orthorhombic TiSnSi2O8 (space group Pmmm) / RPBE / V/N 10.2 Å³/atom
tetragonal RuTiPb2O6 (space group I4/m), uniaxial strain ε = -0.8% along [001] / DFT (r2SCAN) / lattice parameter a 5.577 Å / lattice parameter c 7.850 Å / D_calc 8.967 g cm⁻³ / mean nearest-neighbour distance 2.105 Å / minimum first-shell distance around O 1.951 Å / longest O–neighbour distance in the first coordination sphere 1.986 Å
TaWMoN3 (space group R3), +4.5% biaxial strain in the (0001) plane / PET-MAD-S 1.6 (machine-learned potential) / V/N 11.0 Å³/atom
AuCu5Sn4Bi2 (space group Cm), -1.5% biaxial strain in the (001) plane / DFT (r2SCAN) / longest Au–neighbour distance in the first coordination sphere 3.011 Å / ε_⊥ (normal to the (001) plane) 1.237 %
orthorhombic VTi3Si4 (space group Pmmm) / PET-OMat-S (machine-learned potential) (remark: without LO-TO splitting) / highest Γ-point phonon frequency 397 cm-1
MoTe2, sheet / HSE06@PBE / ionization potential 4.94 eV
hexagonal HgKCO3F (space group P-6m2) / PET-OMat-S (machine-learned potential) / bulk elastic modulus 52 GPa
ZrHf2IrSi4 (space group Pm) / DFT (PBE) (remark: doubtful: it includes the strain energy of another functional's geometry) / E_f -0.64 eV per atom
monoclinic Al2Cd3SiO8 (space group Cm) / DFT (PBE) / V/N 11.7 Å³/atom
monoclinic AlMn2Sb (space group P21), +1.6% isotropic strain within the (100) plane / DFT (PBE) / lattice parameter a 4.879 Å / b lattice parameter 5.072 Å / lattice parameter c 5.023 Å / D_calc 6.910 g cm⁻³ / mean nearest-neighbour distance 2.547 Å / minimum first-shell distance around Mn 2.519 Å
rhombohedral Ga2YLaSe6 (space group R32), P = 15 GPa / PET-OMAD-S (machine-learned potential) (remark: doubtful: it relaxed to a cell whose proportions differ from the given one's by over 8%) / V/N 19.4 Å³/atom
zinc-blende InP (space group F-43m), +2% biaxial strain in the (001) plane / DFT (PBE) / total energy per atom referenced to zero strain 5.342 meV/atom / half-trace of the in-plane stress tensor (compression negative) 1.583 GPa